First-principles data

Calculations on InMe3 adsorbed on amorphous Si2N2O with 1.7 NH2, 3.4 OH and 3.4 NH per nm² (not dissociated, surface concentration 0.85E14 cm-2) with ωB97M-V//r²SCAN+rVV10 (remark: not checked against measurements; one small patch, and a learned potential made the glass; the surface is metastable, as it has a lower form) yield a ΔE_ads (negative means binding) of -1.01 eV. Calculations on an O atom (bonded to 2 In and 1 Zn at 1.95 to 2.13 Å) in amorphous indium gallium zinc oxide with an atomic ratio of In:Ga:Zn = 2:1:1 (quenched sample no. 7, free of defects) with HSE06 on r²SCAN geometries (remark: such values missed their lab check; a learned potential made the glass) yield a nuclear quadrupole coupling constant C_Q of ¹⁷O of -2.80 MHz.